Computed values

crystal & space group & system & theory & remark & result \\
\hline
orthorhombic gallium vanadate & No. 65 & at 10 GPa & SevenNet-l3i5 (machine-learned potential) & - & cell volume per atom 9.8 Å³/atom \\
tetragonal ordered Ba$_{0.8}$Ca$_{0.2}$CrO$_3$ & No. 83 & - & PBE+U & - & formation energy per atom -2.52 eV atom⁻¹ \\
ordered HfS$_{0.5}$Se$_{1.5}$ & - & isolated sheet & rev-vdW-DF2 & doubtful & electron band mass 0.38 m_0 \\
tetragonal ZnSiBi$_2$ & No. 123 & - & MACE-MPA-0 (machine-learned potential) & - & B$_0$ 50 GPa \\